DFT results

GGA-PBEsol predicts that scandium(III) selenide [P21/m, monoclinic] (remark: doubtful) has a CBM effective mass of 0.68 m₀.
MACE-MPA-0+D3(BJ) (machine-learned potential) gives the (100) surface plane of CdHg2S3 [I-4m2, tetragonal] (thickness t = 8.3 Å) a surface formation energy of 0.4 J m-2.
BLYP gives InTeS2 [R-3m, rhombohedral] (remark: doubtful: it includes the strain energy of another functional's geometry) an enthalpy of formation of -0.2 eV atom⁻¹.
SOGGA gives the (010) surface plane of Ge2Si5C [Cm, monoclinic] (thickness t = 9.2 Å) an electron affinity of 4.6 eV.
HSE predicts that the (010) surface of NiCu2Al2 [Cm] (5.3 Å film) (remark: doubtful) has a DOS within ~0.2 eV of EF of 0.277 states/eV per atom.
HSE06+D3(BJ) predicts that SiBiTe3 [P-31m] has an enthalpy of formation of -0.2 eV atom⁻¹.
r²SCAN predicts that the (010) surface plane of Ta2Se3 [P21/m, monoclinic] (thickness t = 8.4 Å) has a DOS within ~0.2 eV of EF of 0.446 states/eV per atom.
r²SCAN predicts that the (11-20) surface plane of SrZn2In [R3m, rhombohedral] (thickness t = 6.6 Å) has a mean nearest-neighbour distance of 2.791 Å, a z_max − z_min of the slab's atomic positions of 4.604 Å and a shortest interatomic distance of 2.494 Å.